1. slab model of the tetragonal ZrO<sub>2</sub> (001) surface (P42/nmc, free-standing, 6 cation layers), Miller indices based on a 3.6 × 3.6 × 5.2 Å unit cell, each surface carrying 2 extra O in peroxide form per 26 Å² cell: HSE06 on r²SCAN+rVV10 geometries (remark: not checked against measurements) surface energy σ (mean of both faces, relative to the crystal and free O2 at 0 K) 2.0 J/m^2, total energy referenced to the bulk monoclinic (P21/c) crystal and isolated O<sub>2</sub> molecules at T = 0 K 627.5 meV per cation, parent-crystal ΔE vs. bulk monoclinic (P21/c) 95.3 meV per cation, reaction energy per O added to the bare film as a peroxide from O<sub>2</sub> (negative if favourable) 0.570 eV, absolute difference in E<sub>vac</sub> between the top and bottom surfaces 0.00 eV, shift in bulk-based ionization potential from the bare-slab value (averaged over both surfaces) 0.27 eV
2. Al-terminated C2/m CuAl(001) under a thin melt-quenched SiO2 layer, layer of 39 atoms per nm², mean of 2 samples, cut with its top layer 0.22 Å above the next (Al) layer, termination variant 1, 146 Å² surface cell, cell with β = 125°: r²SCAN + Boltzmann transport (remark: this method missed its lab check on pure metals; a learned potential made the layer; the bare face reconstructs in this cell) diffuse scattering fraction 1 - p (0 for specular scattering) 0.821, ⟨Δρ·d⟩ per surface, average over current directions, thick film 19.24 μΩ cm nm, surface-scattering contribution to the resistivity–thickness product per surface, thick-film limit, current along [010] 15.77 μΩ cm nm, surface-scattering contribution to the resistivity–thickness product per surface, thick-film limit, current along [100] 22.72 μΩ cm nm
3. clean Mo(110), full inhibitor layer of methanethiol (bound by MeSH → CH3S* + ½ H2), inhibitor coverage 7.8 nm⁻² (molecules), 1.54 nm² cell: optB88-vdW//r²SCAN+rVV10 (remark: r2SCAN+rVV10 missed its lab check on layers' densities and losses; its electronic state is in doubt) average ΔE of reaction per molecule -2.05 eV, adsorption reaction energy of the weakest-bound molecule in the layer (negative = exothermic) -1.35 eV
4. single interstitial Li atom in a-AlN, charge state q = +1, electron chemical potential at midgap, average over the cells' most stable sites: PBEsol on r²SCAN geometries (remark: not checked against measurements; a learned potential made the glass) solution energy with respect to elemental bulk Li -0.89 eV, formation energy with μ_Li set to the energy of an isolated Li atom -2.57 eV
5. low quartz (silicon dioxide), boron–vacancy defect pair (B<sub>Si</sub>–V<sub>O</sub>), charge +1, C1 symmetry, local vibrational mode: the highest of 4, mainly a stretch of O-B: HSE06 at r²SCAN's lattice (remark: its lab check passed, but had no case like this) harmonic frequency ω 1408 cm^-1
6. amorphous InGaZnO<sub>4</sub> (a-InGaZnO<sub>4</sub>), In atom (neighbours O at 2.03, 2.16, 2.22 and 2.32 Å; H at 1.89 and 2.45 Å; nearest metal In at 3.13 Å; 1.89 Å from the defect) at an O vacancy holding two H (charge 0; as two H on metals; the missing O was bonded to 2 In and 1 Zn; nearest metals In at 2.0 Å, In at 2.4 Å, Zn at 3.2 Å, Ga at 3.3 Å and Ga at 3.6 Å): LAK ΔSCF on r²SCAN geometries (remark: not checked against measurements; a learned potential made the glass) In 3d XPS binding energy shift vs. the mean over In atoms in the defect-free film 0.06 eV
7. pristine TiN(100) against an amorphous SiO<sub>2</sub> surface carrying 4.1 OH groups per nm², initial uptake of bis(tert-butylimido)bis(dimethylamido)molybdenum after the inhibitor butanethiol (100 Pa; a layer with a one-molecule gap in each cell wherever it stays), precursor pressure of 10 Pa: transition-state theory on optB88-vdW//r²SCAN+rVV10 (no better than guessing on published processes) (remark: r2SCAN+rVV10 missed its lab check on sticking probabilities; first steps on ideal surfaces, not a film's selectivity; one patch of a glass that a learned potential made; the slab has a lower form; this approach missed its lab check on selectivity; uptake on SiO2 may be too high; uptake on TiN(100) is rough) log₁₀ of the uptake-rate ratio of TiN(100) to SiO<sub>2</sub> at 150 °C -67.0, log₁₀ of the uptake-rate ratio of TiN(100) to SiO<sub>2</sub> at 250 °C -56.3, log₁₀ of the uptake-rate ratio of TiN(100) to SiO<sub>2</sub> at 350 °C -49.0
8. gas-phase ion-pair formation e⁻ + InCl2(NMe2) → InCl2⁻ + NMe2⁺ + e⁻: PBE0-D3(BJ)//ωB97X-D3(BJ) (remark: not checked against measurements; a ground state's spin is unsure; the ion is taken intact, though it has a lower isomer) 0 K thermochemical limit for the reaction 7.67 eV